First-principles data

* 4H-SiC, F_{C}–Ge_{Si}, 4H structure, net charge +1, at the C position with 4 Si atoms 1.89 Å away and the Si position with 4 C atoms 1.89 to 1.90 Å away: DFT (r2SCAN) (remark: such values missed their lab check) initial-state Si 2p core-level shift ΔEB with respect to the perfect crystal for the atom at 4.1 Å from the defect centre 0.46 eV, initial-state Si 2p core-level shift ΔEB with respect to the perfect crystal for the atom at 4.8 Å from the defect centre 0.53 eV
* Si2N2O [Cmc2_1], N_{O}–N_{O}, net charge +2 e: DFT (r2SCAN) (remark: such values missed their lab check; the frozen core may make Si's shifts 10 to 20% too large) initial-state Si 2p core-level shift (CLS) in binding energy vs. pristine bulk, mean over 2 atoms 2.0 Å from the defect centre 1.75 eV, initial-state Si 2p core-level shift (CLS) in binding energy vs. pristine bulk, mean over 2 atoms 2.7 Å from the defect centre 1.69 eV